Formula  System  Method  Remark  Result
amorphous In-Ga oxide (In:Ga = 1:1)  O atom (bonded to 3 In; to 4 In without the defect; 2.40 Å from the defect) at an O vacancy holding one H (charge +1; as H on metal; the missing O was bonded to 3 In and 1 Ga; nearest metals In at 2.5 Å, In at 2.5 Å, In at 2.7 Å, Ga at 2.7 Å and In at 3.0 Å)  r²SCAN  such values missed their lab check; a learned potential made the glass; includes a lasting rearrangement of the glass  ¹⁷O quadrupolar coupling constant C_Q 4.48 MHz; quadrupolar asymmetry 0.52
a-In–Ga–Zn–O with cation ratio In:Ga:Zn = 2:1:2  O atom (of a hydroxyl; neighbours Ga at 1.86 Å (which has 4 O), Zn at 2.00 Å (4 O); H at 0.975 Å; 0.97 Å from the defect) at interstitial H (charge +1; as a hydroxyl; nearest metals Ga at 2.4 Å, Zn at 2.4 Å, Ga at 2.9 Å, Zn at 3.0 Å and In at 3.3 Å)  HSE06 on r2SCAN geometries  such values missed their lab check; a learned potential made the glass  ¹⁷O quadrupolar coupling constant C_Q -6.30 MHz; quadrupolar asymmetry 0.85
a-In–Ga–Zn–O with cation ratio In:Ga:Zn = 3:1:1  O atom (bonded to 3 In and 1 Ga; 3.76 Å from the defect) at interstitial H (charge -1; as H on metal; nearest metals In at 1.8 Å, In at 2.0 Å, Ga at 3.2 Å, Zn at 3.3 Å and Ga at 3.5 Å)  LAK on r2SCAN geometries  such values missed their lab check; a learned potential made the glass; usually not the lowest form at this charge  ¹⁷O quadrupolar coupling constant C_Q -2.41 MHz
amorphous oxide of Ga and Zn in the atomic ratio 5:1  O atom (bonded to 2 Ga; to 2 Ga and 1 Zn without the defect; 1.55 Å from the defect) at interstitial H (charge +1; as a hydroxyl; nearest metals Ga at 2.3 Å, Ga at 2.5 Å, Zn at 2.6 Å, Ga at 2.6 Å and Zn at 3.1 Å)  HSE06 on r2SCAN geometries  such values missed their lab check; a learned potential made the glass  ¹⁷O quadrupolar coupling constant C_Q -5.78 MHz
a-In–Ga–Zn–O with cation ratio In:Ga:Zn = 2:3:1  O atom (bonded to 2 Ga and 1 Zn at 1.83 to 1.98 Å), quenched, defect-free, sample ID 5  r²SCAN  such values missed their lab check; a learned potential made the glass  ¹⁷O quadrupolar coupling constant C_Q 6.11 MHz; quadrupolar asymmetry 0.27
amorphous form of InGaZnO4  O atom (neighbours Ga at 1.85 Å (which has 3 O), Ga at 1.86 Å (6 O), Zn at 1.99 Å (4 O); 3.16 Å from the defect) at an O vacancy holding one H (charge -1; as H on metal; the missing O was bonded to 2 Ga and 1 Zn; nearest metals Ga at 1.5 Å, Ga at 1.5 Å, Zn at 2.0 Å, Zn at 3.8 Å and In at 3.8 Å)  HSE06 on r2SCAN geometries  such values missed their lab check; a learned potential made the glass; metals trap two of the electrons, and in HSE06 such forms are almost never as stable as charge +1  ¹⁷O quadrupolar coupling constant C_Q 3.17 MHz; quadrupolar asymmetry 0.81
amorphous oxide of In and Ga in the atomic ratio 1:5  O atom (bonded to 3 Ga; 2.78 Å from the defect) at an O vacancy holding one H (charge -1; as H on metal; the missing O was bonded to 1 In and 2 Ga; nearest metals Ga at 1.7 Å, In at 1.8 Å, Ga at 2.2 Å, Ga at 3.2 Å and Ga at 3.3 Å)  LAK on r2SCAN geometries  such values missed their lab check; a learned potential made the glass; metals trap two of the electrons, and in HSE06 such forms are almost never as stable as charge +1  ¹⁷O quadrupolar coupling constant C_Q 4.06 MHz
amorphous oxide of In and Ga in the atomic ratio 3:1  O atom (neighbours In at 2.10 Å (which has 4 O), In at 2.17 Å (4 O), In at 2.18 Å (6 O), In at 2.25 Å (7 O); 2.7 Å from the defect) at an O vacancy (charge 0; the missing O was bonded to 4 In; nearest metals In at 1.7 Å, In at 2.2 Å, In at 2.4 Å, In at 2.8 Å and In at 3.3 Å)  HSE06 on r2SCAN geometries  such values missed their lab check; a learned potential made the glass; it may ionize in a larger cell  ¹⁷O quadrupolar coupling constant C_Q 1.28 MHz; quadrupolar asymmetry 0.51
amorphous Ga2O3  O atom (neighbours Ga at 1.82 Å (which has 4 O), Ga at 1.88 Å (5 O), Ga at 1.93 Å (4 O); 2.4 Å from the defect) at an O vacancy holding one H (charge -1; as H on metal; the missing O was bonded to 3 Ga; nearest metals Ga at 1.4 Å, Ga at 1.5 Å, Ga at 2.6 Å, Ga at 2.8 Å and Ga at 3.4 Å)  LAK on r2SCAN geometries  such values missed their lab check; a learned potential made the glass; the structure isn't a minimum in HSE06; metals trap two of the electrons  ¹⁷O quadrupolar coupling constant C_Q 5.46 MHz; quadrupolar asymmetry 0.43
amorphous oxide of Ga and Zn in the atomic ratio 1:5  O atom (bonded to 1 Ga and 2 Zn; 2.92 Å from the defect) at an O vacancy holding one H (charge +1; as H on metal; the missing O was bonded to 4 Zn; nearest metals Zn at 1.6 Å, Zn at 2.0 Å, Zn at 2.1 Å, Zn at 2.9 Å and Zn at 3.5 Å)  HSE06 on r2SCAN geometries  such values missed their lab check; a learned potential made the glass  ¹⁷O quadrupolar coupling constant C_Q 5.58 MHz
amorphous oxide of In and Ga in the atomic ratio 2:1  O atom (bonded to 1 In and 2 Ga; to 2 In and 2 Ga without the defect; 2.90 Å from the defect) at an O vacancy (charge +2; the missing O was bonded to 2 In and 1 Ga; nearest metals In at 2.2 Å, In at 2.2 Å, Ga at 2.9 Å, In at 3.1 Å and Ga at 3.2 Å)  LAK on r2SCAN geometries  such values missed their lab check; a learned potential made the glass; the sign means little, as η is near 1  ¹⁷O quadrupolar coupling constant C_Q 4.82 MHz
amorphous In-Ga-Zn oxide (In:Ga:Zn = 5:1:3)  O atom (bonded to 3 In and 1 Zn; 2.77 Å from the defect) at two interstitial H from a split H2 (charge 0; as one H on metal and a hydroxyl; the metals nearest to either H are Zn at 1.7 Å, Zn at 2.0 Å, In at 2.5 Å, In at 2.6 Å and In at 2.6 Å)  LAK on r2SCAN geometries  such values missed their lab check; a learned potential made the glass  ¹⁷O quadrupolar coupling constant C_Q -1.51 MHz
amorphous In-Ga-Zn oxide (In:Ga:Zn = 1:3:2)  O atom (bonded to 1 In and 2 Ga; 3.93 Å from the defect) at an O vacancy (charge 0; the missing O was bonded to 1 In, 2 Ga and 1 Zn; nearest metals In at 1.6 Å, Ga at 2.0 Å, Zn at 2.1 Å, Ga at 2.2 Å and Zn at 3.6 Å)  HSE06 on r2SCAN geometries  such values missed their lab check; a learned potential made the glass  ¹⁷O quadrupolar coupling constant C_Q 5.61 MHz
amorphous Ga-Zn oxide (Ga:Zn = 1:2)  O atom (bonded to 3 Zn; 3.16 Å from the defect) at an O vacancy (charge 0; the missing O was bonded to 1 Ga and 3 Zn; nearest metals Zn at 1.5 Å, Ga at 1.7 Å, Zn at 2.2 Å, Zn at 2.2 Å and Zn at 3.3 Å)  LAK on r2SCAN geometries  such values missed their lab check; a learned potential made the glass  ¹⁷O quadrupolar coupling constant C_Q 4.69 MHz
a-In–Ga–Zn–O with cation ratio In:Ga:Zn = 2:1:3  O atom (bonded to 2 In, 1 Ga and 1 Zn; 3.82 Å from the defect) at interstitial H (charge +1; as a hydroxyl; nearest metals Zn at 2.4 Å, In at 2.7 Å, In at 2.7 Å, Zn at 2.9 Å and Zn at 3.0 Å)  HSE06 on r2SCAN geometries  such values missed their lab check; a learned potential made the glass; the sign means little, as η is near 1  ¹⁷O quadrupolar coupling constant C_Q 2.24 MHz
amorphous In-Ga-Zn oxide (In:Ga:Zn = 1:1:2)  O atom (bonded to 2 Ga and 1 Zn; 3.38 Å from the defect) at interstitial H (charge -1; as H on metal; nearest metals Zn at 1.7 Å, Ga at 1.7 Å, Zn at 2.6 Å, Ga at 3.2 Å and In at 3.3 Å)  r²SCAN  such values missed their lab check; a learned potential made the glass; usually not the lowest form at this charge; includes a lasting rearrangement of the glass  ¹⁷O quadrupolar coupling constant C_Q 3.83 MHz; quadrupolar asymmetry 0.33
a-In–Ga–Zn–O with cation ratio In:Ga:Zn = 1:3:6  O atom (bonded to 1 In, 1 Ga and 2 Zn at 1.86 to 2.21 Å), quenched, defect-free, sample ID 6  HSE06 on r2SCAN geometries  such values missed their lab check; a learned potential made the glass  ¹⁷O quadrupolar coupling constant C_Q 1.54 MHz
amorphous oxide of Ga and Zn in the atomic ratio 1:1  O atom (bonded to 2 Ga and 1 Zn at 1.86 to 2.02 Å), quenched, defect-free, sample ID 8  r²SCAN  such values missed their lab check; a learned potential made the glass  ¹⁷O quadrupolar coupling constant C_Q 4.61 MHz; quadrupolar asymmetry 0.77
a-In–Ga–Zn–O with cation ratio In:Ga:Zn = 1:1:4  O atom (bonded to 1 In, 1 Ga and 1 Zn at 1.83 to 2.09 Å), quenched, defect-free, sample ID 6  r²SCAN  such values missed their lab check; a learned potential made the glass  ¹⁷O quadrupolar coupling constant C_Q 5.44 MHz; quadrupolar asymmetry 0.43
a-In–Ga–Zn–O with cation ratio In:Ga:Zn = 5:1:6  O atom (bonded to 1 In and 3 Zn at 1.87 to 2.27 Å), quenched, defect-free, sample ID 5  r²SCAN  such values missed their lab check; a learned potential made the glass  ¹⁷O quadrupolar coupling constant C_Q 2.54 MHz; quadrupolar asymmetry 0.18
a-In–Ga–Zn–O with cation ratio In:Ga:Zn = 3:2:1  O atom (bonded to 1 In, 1 Ga and 1 Zn; 3.50 Å from the defect) at an O vacancy (charge +2; the missing O was bonded to 1 In and 2 Ga; nearest metals Ga at 1.9 Å, Ga at 2.1 Å, In at 2.1 Å, In at 3.3 Å and Ga at 3.5 Å)  LAK on r2SCAN geometries  such values missed their lab check; a learned potential made the glass; includes a lasting rearrangement of the glass  ¹⁷O quadrupolar coupling constant C_Q 4.10 MHz
amorphous oxide of In and Zn in the atomic ratio 1:5  O atom (bonded to 1 In and 3 Zn; 3.41 Å from the defect) at interstitial H (charge +1; as a hydroxyl; nearest metals Zn at 2.4 Å, Zn at 2.6 Å, Zn at 2.6 Å, Zn at 2.8 Å and Zn at 2.9 Å)  HSE06 on r2SCAN geometries  such values missed their lab check; a learned potential made the glass; includes a lasting rearrangement of the glass  ¹⁷O quadrupolar coupling constant C_Q 2.04 MHz
amorphous oxide of In and Zn in the atomic ratio 1:3  O atom (bonded to 3 In; to 3 In and 1 Zn without the defect; 3.95 Å from the defect) at interstitial H (charge -1; as a hydroxyl; nearest metals Zn at 2.3 Å, Zn at 2.4 Å, Zn at 2.4 Å, In at 2.7 Å and Zn at 2.8 Å)  r²SCAN  such values missed their lab check; a learned potential made the glass; it may ionize in a larger cell; metals trap two of the electrons, and in HSE06 such forms are almost never as stable as charge +1; includes a lasting rearrangement of the glass  ¹⁷O quadrupolar coupling constant C_Q -2.86 MHz; quadrupolar asymmetry 0.65
amorphous In2O3  O atom (bonded to 4 In at 2.12 to 2.20 Å), defect-free, quenched sample 5  r²SCAN  such values missed their lab check; a learned potential made the glass  ¹⁷O quadrupolar coupling constant C_Q -2.33 MHz; quadrupolar asymmetry 0.35
a-In–Ga–Zn–O with cation ratio In:Ga:Zn = 1:4:1  O atom (bonded to 3 Ga; 1.98 Å from the defect) at interstitial H (charge +1; as a hydroxyl; nearest metals Zn at 2.4 Å, Ga at 2.6 Å, In at 2.7 Å, Ga at 2.9 Å and Ga at 3.3 Å)  LAK on r2SCAN geometries  such values missed their lab check; a learned potential made the glass  ¹⁷O quadrupolar coupling constant C_Q 4.48 MHz
a-In–Ga–Zn–O with cation ratio In:Ga:Zn = 4:1:1  O atom (bonded to 2 In and 1 Ga; 2.68 Å from the defect) at interstitial H (charge -1; as a hydroxyl; nearest metals In at 2.4 Å, Ga at 2.5 Å, In at 2.5 Å, In at 2.6 Å and Zn at 2.7 Å)  HSE06 on r2SCAN geometries  such values missed their lab check; a learned potential made the glass; it may ionize in a larger cell; metals trap two of the electrons, and in HSE06 such forms are almost never as stable as charge +1; includes a lasting rearrangement of the glass  ¹⁷O quadrupolar coupling constant C_Q 4.40 MHz
amorphous oxide of In and Ga in the atomic ratio 1:2  O atom (bonded to 1 In and 2 Ga; 3.66 Å from the defect) at interstitial H (charge +1; as a hydroxyl; nearest metals Ga at 2.3 Å, In at 2.6 Å, In at 2.6 Å, Ga at 2.7 Å and Ga at 2.7 Å)  HSE06 on r2SCAN geometries  such values missed their lab check; a learned potential made the glass  ¹⁷O quadrupolar coupling constant C_Q 5.08 MHz
amorphous oxide of In and Zn in the atomic ratio 5:1  O atom (bonded to 4 In; 2.68 Å from the defect) at interstitial H (charge +1; as a hydroxyl; nearest metals In at 2.6 Å, In at 2.8 Å, In at 2.9 Å, In at 2.9 Å and In at 3.1 Å)  HSE06 on r2SCAN geometries  such values missed their lab check; a learned potential made the glass  ¹⁷O quadrupolar coupling constant C_Q 3.28 MHz
amorphous oxide of Ga and Zn in the atomic ratio 2:1  O atom (bonded to 3 Ga; 2.99 Å from the defect) at an O vacancy (charge 0; the missing O was bonded to 2 Ga and 1 Zn; nearest metals Ga at 1.4 Å, Ga at 1.7 Å, Zn at 2.1 Å, Ga at 3.5 Å and Ga at 3.8 Å)  LAK on r2SCAN geometries  such values missed their lab check; a learned potential made the glass  ¹⁷O quadrupolar coupling constant C_Q 4.37 MHz
a-In–Ga–Zn–O with cation ratio In:Ga:Zn = 10:1:1  O atom (bonded to 3 In and 1 Zn; 2.58 Å from the defect) at an O vacancy (charge +2; the missing O was bonded to 4 In; nearest metals In at 2.1 Å, In at 2.2 Å, In at 2.5 Å, In at 2.6 Å and Zn at 3.4 Å)  r²SCAN  such values missed their lab check; a learned potential made the glass; the sign means little, as η is near 1  ¹⁷O quadrupolar coupling constant C_Q 2.53 MHz; quadrupolar asymmetry 1